{"formula": "Si(100)-(2×1), with one NH2 and one H on each dimer, and every NH2 on the same side of the row", "case": "band of the Si-H stretch of SiH bonded to three Si (4 modes per cell), 1.2 nm² cell", "xc": "r2SCAN+rVV10", "average length of the stretching bonds [Å]": 1.498, "Cartesian harmonic force constant k coupling the two atoms along their bond [eV/Å²]": 15.5}
{"formula": "α-cristobalite SiO2(101) with a single-silanol density of 4.9 nm⁻²", "case": "band of the O-H stretch of OH bonded to Si (one mode per cell) at the reacting site after the step O-HfCl3* + NH3 → O-HfCl2(NH2)* + HCl (earlier: HfCl4 binds at O-H and loses Cl as HCl), computational cell 1.6 nm² in area", "xc": "r2SCAN+rVV10", "remark": "the product may have lower forms", "average length of the stretching bonds [Å]": 0.961, "Cartesian harmonic force constant k coupling the two atoms along their bond [eV/Å²]": 50.1}